PBEsol ΔSCF on r2SCAN+rVV10 geometries predicts that a C atom (bonded to 3 H and Al) of intact adsorbed AlMeCl2 on SiO<sub>2</sub>(101) (α-cristobalite, single SiOH: 4.9 nm⁻²) (adsorption density 0.61 nm⁻²) (remark: not checked against measurements) has a core-level C 1s binding-energy shift (relative to C bonded to 3 H and Al in gaseous AlMeCl2) of -1.37 eV.

r2SCAN ΔSCF on r2SCAN+rVV10 geometries predicts that a C atom (bonded to 3 H and O) of intact adsorbed SiMe3(OMe) on amorphous Al2O3 with 7.2 OH per nm² (coverage 0.90 per nm²) (remark: not checked against measurements; one small patch, and a learned potential made the glass; the surface is metastable, as it has a lower form) has a core-level C 1s binding-energy shift (relative to C bonded to 3 H and O in gaseous SiMe3(OMe)) of 0.03 eV, an initial-state part of the C 1s shift (relative to C bonded to 3 H and O in gaseous SiMe3(OMe)) of 1.07 eV and a final-state (screening) part of the C 1s shift (relative to C bonded to 3 H and O in gaseous SiMe3(OMe)) of -1.04 eV.

RPBE ΔSCF on r2SCAN+rVV10 geometries predicts that a C atom (bonded to H and 2 N, and to Ru of the surface) of intact adsorbed imidazole on pristine ruthenium (0001) substrate (adsorption density 0.99 nm⁻²) (remark: not checked against measurements) has a core-level C 1s binding-energy shift (relative to C bonded to H and 2 N in gaseous imidazole, after adding the adsorbate-free surface's work function) of -1.09 eV.

HSE06 ΔSCF on r2SCAN geometries gives substitutional C on the S site next to substitutional N on the S site in 2H-moly disulfide (space group P6<sub>3</sub>/mmc, #194) (2H polytype, at the measured lattice, charge -1, atom: C with 1 N at 1.58 Å and 3 Mo at 2.02 Å, part of the defect) (remark: such values missed their lab check) a C 1s core-level shift with respect to C_S in the -2 charge state of 1.85 eV.

r2SCAN ΔSCF on r2SCAN+rVV10 geometries predicts that a C atom (bonded to 3 H and Si; one of 3 alike) of intact adsorbed SiMe3Cl on bare AlN (10-10) substrate (adsorption density 1.08 nm⁻²) (remark: not checked against measurements; at best metastable, as a reacted form is lower) has a C 1s binding energy shift relative to C bonded to 3 H and one Si in gas-phase SiMe3Cl of -0.44 eV, an initial-state part of the C 1s shift (relative to C bonded to 3 H and Si in gaseous SiMe3Cl) of 0.71 eV and a final-state (screening) part of the C 1s shift (relative to C bonded to 3 H and Si in gaseous SiMe3Cl) of -1.15 eV.

PBEsol ΔSCF on r2SCAN+rVV10 geometries gives a C atom (bonded to H and 2 C, and to Ni of the surface; one of 2 alike) of intact adsorbed aniline on clean NiSi(010) (Pnma setting, b the shortest axis) (adsorption density 0.89 nm⁻²) (remark: not checked against measurements; the thin slab distorts; the surface is metastable, as it has a lower form) a C 1s XPS chemical shift, vacuum-referenced by adding the adsorbate-free surface's work function, with respect to C bound to H and 2 C in gas-phase aniline (1.39 and 1.39 Å from its heavy neighbours) of -0.50 eV.

r2SCAN ΔSCF on r2SCAN+rVV10 geometries gives a C atom (bonded to H, O and C, and to O of the surface) of intact adsorbed MeCHO on amorphous HfO<sub>2</sub> surface with OH at an areal density of 6.7 nm⁻² (adsorption density 0.84 nm⁻²) (remark: not checked against measurements; one small patch, and a learned potential made the glass; a bond of the surface opens) a core-level C 1s binding-energy shift (relative to C bonded to H, O and C in gaseous MeCHO) of -1.67 eV, an initial-state part of the C 1s shift (relative to C bonded to H, O and C in gaseous MeCHO) of 0.25 eV and a final-state (screening) part of the C 1s shift (relative to C bonded to H, O and C in gaseous MeCHO) of -1.92 eV.

PBEsol ΔSCF on r2SCAN+rVV10 geometries gives a C atom (bonded to 3 C, and to Ti of the surface) of intact adsorbed Pt(MeCp)Me3 on pristine C54 TiSi<sub>2</sub>(001) (adsorption density 0.64 nm⁻²) (remark: not checked against measurements; the thin slab distorts; the surface is metastable, as it has a lower form; partly dissociated, with a bond stretched by over 18%; at best metastable, as a reacted form is lower) a core-level C 1s binding-energy shift (relative to C bonded to 3 C and Pt in gaseous Pt(MeCp)Me3, after adding the adsorbate-free surface's work function) of -2.35 eV.

r2SCAN ΔSCF on r2SCAN+rVV10 geometries gives a C atom (in C2H5Zn; bonded to 2 H, C and Zn) of the adsorbed product of the step O-H* + ZnEt2 → O-ZnEt* + C2H6 on hydroxylated anatase TiO2(001), with 4.7 terminal OH per nm² (coverage 0.78 per nm²) (remark: not checked against measurements; the real surface's full reconstruction is left out; the product may have lower forms) a core-level C 1s binding-energy shift (relative to C bonded to 2 H, C and Zn in gaseous ZnEt2) of -0.56 eV, an initial-state part of the C 1s shift (relative to C bonded to 2 H, C and Zn in gaseous ZnEt2) of 0.47 eV and a final-state (screening) part of the C 1s shift (relative to C bonded to 2 H, C and Zn in gaseous ZnEt2) of -1.03 eV.

r2SCAN ΔSCF on r2SCAN+rVV10 geometries gives a C atom (in C2H5; bonded to 2 H and C, and to Si of the surface) of reacted AlEt3 (split into C4H10Al (on Si) and C2H5 (on Si)) on adsorbate-free Si(100) with buckled Si-Si dimers in a p(2×2) arrangement (adsorption density 0.85 nm⁻²) (remark: not checked against measurements; other products may be lower) a ΔBE(C 1s) vs. C bonded to 2 H, C and Al in AlEt3(g) of -0.39 eV, an initial-state part of the C 1s shift (relative to C bonded to 2 H, C and Al in gaseous AlEt3) of 1.45 eV and a final-state (screening) part of the C 1s shift (relative to C bonded to 2 H, C and Al in gaseous AlEt3) of -1.84 eV.

RPBE ΔSCF on r2SCAN+rVV10 geometries gives a C atom (in C6H16NSi; bonded to 3 H and C; one of 4 alike) of reacted SiH3(NiPr2) (split into C6H16NSi (on O) and H (on Mo)) on Mo(110) surface with a 1/2 ML (2×1) oxygen overlayer in threefold sites (adsorption density 0.89 nm⁻²) (remark: not checked against measurements; other products may be lower; the hole is probably overscreened in this small cell) a binding-energy shift ΔE<sub>B</sub> of the C 1s level from that of C bound to 3 H and one C in gaseous SiH<sub>3</sub>(NiPr<sub>2</sub>) after addition of the adsorbate-free surface's work function φ of -0.02 eV.